Calculated properties

With r2SCAN, we obtain for an O atom (bonded to 2 Ga and 1 Zn; 2.50 Å from the defect) at interstitial H (charge -1; as H on metal; nearest metals Ga at 1.5 Å, Ga at 2.5 Å, Ga at 2.6 Å, Zn at 3.2 Å and Ga at 3.4 Å) in reduced-density amorphous InGaZnO4 (ρ = 5.53 g cm⁻³) (remark: such values missed their lab check; a learned potential made the glass; usually not the lowest form at this charge; includes a lasting rearrangement of the glass) an electric quadrupole coupling constant C_Q of the O-17 nucleus of 5.59 MHz and an electric field gradient asymmetry parameter of 0.65. Calculations on an O atom (bonded to 3 In at 2.06 to 2.13 Å) in non-crystalline In2O3 (defect-free, quenched sample 4) with HSE06 on r2SCAN geometries (remark: such values missed their lab check; a learned potential made the glass) yield an electric quadrupole coupling constant C_Q of the O-17 nucleus of 5.63 MHz. With LAK on r2SCAN geometries, we obtain for an O atom (bonded to 3 Ga; 3.53 Å from the defect) at interstitial H (charge -1; as a hydroxyl; nearest metals Ga at 2.3 Å, Zn at 2.8 Å, Ga at 3.0 Å, Ga at 3.1 Å and Ga at 3.1 Å) in amorphous ternary oxide containing gallium and zinc in a mole ratio of 5 to 1 (remark: such values missed their lab check; a learned potential made the glass; metals trap two of the electrons, and in HSE06 such forms are almost never as stable as charge +1) an electric quadrupole coupling constant C_Q of the O-17 nucleus of 4.97 MHz. With LAK on r2SCAN geometries, we obtain for an O atom (bonded to 2 In and 1 Ga at 1.81 to 2.18 Å) in amorphous In-Ga oxide (In:Ga = 2:1) (defect-free, quenched sample 1) (remark: such values missed their lab check; a learned potential made the glass) an electric quadrupole coupling constant C_Q of the O-17 nucleus of 4.62 MHz. With HSE06 on r2SCAN geometries, we obtain for an O atom (bonded to 1 In, 1 Ga and 1 Zn at 1.83 to 2.08 Å) in a-In–Ga–Zn–O with cation ratio In:Ga:Zn = 1:1:4 (defect-free, quenched sample 1) (remark: such values missed their lab check; a learned potential made the glass; the sign means little, as η is near 1) an electric quadrupole coupling constant C_Q of the O-17 nucleus of 4.49 MHz. Calculations on an O atom (bonded to 1 In and 2 Ga at 1.86 to 2.43 Å) in amorphous ternary oxide containing indium and gallium in a mole ratio of 3 to 1 (defect-free, quenched sample 2) with r2SCAN with semicore states (remark: such values missed their lab check; a learned potential made the glass) yield an electric quadrupole coupling constant C_Q of the O-17 nucleus of 4.97 MHz. With r2SCAN, we obtain for an O atom (bonded to 3 In and 1 Zn at 2.01 to 2.28 Å) in a-In–Ga–Zn–O with cation ratio In:Ga:Zn = 3:1:2 (defect-free, quenched sample 4) (remark: such values missed their lab check; a learned potential made the glass) an electric quadrupole coupling constant C_Q of the O-17 nucleus of -2.80 MHz and an electric field gradient asymmetry parameter of 0.29. Calculations on an O atom (bonded to 4 In at 2.12 to 2.21 Å) in amorphous In-Ga-Zn oxide (In:Ga:Zn = 5:1:6) (defect-free, quenched sample 2) with LAK on r2SCAN geometries (remark: such values missed their lab check; a learned potential made the glass) yield an electric quadrupole coupling constant C_Q of the O-17 nucleus of 1.63 MHz.